First-principles data

| formula | space group | case | method | remark | result |
|---|---|---|---|---|---|
| Mg4SnSiO8 | No. 156 | uniaxial [0001] strain of +0.5% | rigid-ion Morse (force field) | - | energy difference ΔE with respect to the unstrained lattice 0.205 meV per atom; uniaxial stress (tension positive) 1.118 GPa |
| CuFe7C2 | No. 123 | under biaxial strain of -0.5% in the (001) plane | PET-OMat-S (machine-learned potential) | - | energy difference ΔE with respect to the unstrained lattice 0.674 meV per atom; avg. in-plane stress (+ = tension) -2.030 GPa |
| WSeTe | - | 2D slab, uniaxially strained by +0.5% along a shortest lattice vector | Stillinger-Weber (force field) | - | energy difference ΔE with respect to the unstrained lattice 0.272 meV per atom; σ2D (uniaxial, tensile positive) 0.511 N/m |
| hexagonal close-packed Ag | - | under biaxial strain of +3% in the (0001) plane | PET-OMat-S (machine-learned potential) | - | energy difference ΔE with respect to the unstrained lattice 12.11 meV per atom; avg. in-plane stress (+ = tension) 3.316 GPa |
| InGa2As3 | No. 44 | +1% (010) biaxial strain, out-of-plane dimension fixed | MACE-MPA-0 (machine-learned potential) | - | energy difference ΔE with respect to the unstrained lattice 2.096 meV per atom; avg. in-plane stress (+ = tension) 1.283 GPa |
| NbTi3Si2Ge2 | No. 47 | uniaxial [010] strain of +0.75% | DFT (PBEsol) | - | energy difference ΔE with respect to the unstrained lattice 0.179 meV per atom; uniaxial stress (tension positive) 0.974 GPa |
| SnSi4C5 | P3m1 | -2% uniaxial strain along [0001] | DFT (PBE) | - | energy difference ΔE with respect to the unstrained lattice 6.855 meV per atom; uniaxial stress (tension positive) -9.413 GPa |
| Y2GaVO7 | No. 8 | uniaxial [010] strain of -2.25% | SevenNet-l3i5 (machine-learned potential) | - | energy difference ΔE with respect to the unstrained lattice 1.586 meV per atom; uniaxial stress (tension positive) -1.485 GPa |
| GeSi2N4 | No. 9 | under biaxial strain of -2.25% in the (001) plane | GFN1-xTB (tight binding) | - | energy difference ΔE with respect to the unstrained lattice 12.38 meV per atom; avg. in-plane stress (+ = tension) -8.291 GPa |
| Cd3HgTe4 | No. 215 | under biaxial strain of +1% in the (001) plane | DFT-LDA | - | energy difference ΔE with respect to the unstrained lattice 0.847 meV per atom; avg. in-plane stress (+ = tension) 0.433 GPa |
| MoSeTe | No. 160 | under biaxial strain of +1% in the (0001) plane | PBE+D3(BJ) | - | energy difference ΔE with respect to the unstrained lattice 2.223 meV per atom; avg. in-plane stress (+ = tension) 1.754 GPa |
| BaSrTi2O6 | No. 38 | uniaxial [001] strain of -3% | rigid-ion Morse (force field) | doubtful | energy difference ΔE with respect to the unstrained lattice 9.291 meV per atom; uniaxial stress (tension positive) -8.097 GPa |